DFT results

* rhombohedral Sb₂Se₂S (R3m, no. 160): r2SCAN+rVV10 effective mass of electrons 0.26 m_0
* trigonal NaBaAgH₄ (P3m1, no. 156): DFT (r2SCAN) effective mass of electrons 1.00 m_0
* Na₂MgSi₅O₁₂ pyroxene: DFT (r2SCAN) effective mass of electrons 0.45 m_0
* tetragonal BaCoCm₂S₅ (I4/mcm, no. 140): DFT (r2SCAN) effective mass of electrons 1.00 m_0
* C16H22La2O14P4 (P-1): r2SCAN+rVV10 effective mass of electrons 4.20 m_0
* rhombohedral CsCmTe₂ (R3̄m, no. 166): r2SCAN+rVV10 effective mass of electrons 0.53 m_0
* monoclinic Cs₆AuI₂Br₃ (C2/m, no. 12): r2SCAN+rVV10 effective mass of electrons 0.81 m_0
* orthorhombic ZnInCrS₄ (Imma, no. 74): DFT (r2SCAN) effective mass of electrons 0.92 m_0
* monoclinic Ga₂ZrCl₆ (P2₁/c, no. 14): r2SCAN+rVV10 effective mass of electrons 2.30 m_0
* monoclinic Zr₂(PO₄)₂(SeO₄) (Cc, no. 9): DFT (r2SCAN) effective mass of electrons 1.80 m_0
* Sr2PdUO6 (C2/m): DFT (r2SCAN) effective mass of electrons 2.40 m_0
* rhombohedral KLiGa₂Br₈ (R3̄, no. 148): r2SCAN+rVV10 effective mass of electrons 0.51 m_0
* triclinic Cs₂RbYF₆ (P1̄, no. 2): DFT (r2SCAN) effective mass of electrons 0.49 m_0
* monoclinic Li₂EuGeO₂S₂ (C2, no. 5): DFT (r2SCAN) effective mass of electrons 0.78 m_0
* rhombohedral K₂LiRh₃F₁₂ (R3̄m, no. 166): DFT (r2SCAN) effective mass of electrons 9.00 m_0
* hexagonal ScGaS₂ (P6₃/mmc, no. 194): DFT (r2SCAN) effective mass of electrons 0.93 m_0
* tetragonal Ba₂CaCu₂ZnO₆ (P4/mmm, no. 123): DFT (r2SCAN) effective mass of electrons 0.90 m_0
* Zn2MnBr6 (Ibam): r2SCAN+U+rVV10 effective mass of electrons 0.40 m_0
* cubic Fr₂NaAsF₆ (Fm3̄m, no. 225): DFT (r2SCAN) effective mass of electrons 2.00 m_0
* LiBaBiS3 (Pnma): DFT (r2SCAN) effective mass of electrons 0.37 m_0
* Ba6SbP3 (P21/m): r2SCAN+rVV10 effective mass of electrons 0.59 m_0
* rhombohedral Li₄VCl₆F (R3m, no. 160): r2SCAN+U effective mass of electrons 8.40 m_0
* monoclinic UTe₂I₂ (C2/m, no. 12): r2SCAN+rVV10 effective mass of electrons 8.30 m_0
* cubic Na₂MoO₃(SeO₃) (P2₁3, no. 198): DFT (r2SCAN) effective mass of electrons 11.00 m_0
* triclinic Sr₂₂Nb₁₀O₄₇ (P1, no. 1): DFT (r2SCAN) effective mass of electrons 8.50 m_0
* monoclinic Rb₂BiUTe₄ (P2/m, no. 10): r2SCAN+rVV10 effective mass of electrons 0.30 m_0
* Rb2TbTmTe4 (P2/m): r2SCAN+rVV10 effective mass of electrons 0.50 m_0
* rhombohedral K₂AgIn₃F₁₂ (R3̄m, no. 166): DFT (r2SCAN) effective mass of electrons 0.61 m_0
* orthorhombic BaAg₂GeS₄ (I222, no. 23): DFT (r2SCAN) effective mass of electrons 0.30 m_0
* trigonal Ac₂TeSF₂ (P3̄m1, no. 164): DFT (r2SCAN) effective mass of electrons 0.38 m_0
* monoclinic Rb₃CeBi₂Te₆ (C2/m, no. 12): r2SCAN+rVV10 effective mass of electrons 29.00 m_0
* monoclinic AlCrSe₃ (P2₁/m, no. 11): r2SCAN+rVV10 effective mass of electrons 3.50 m_0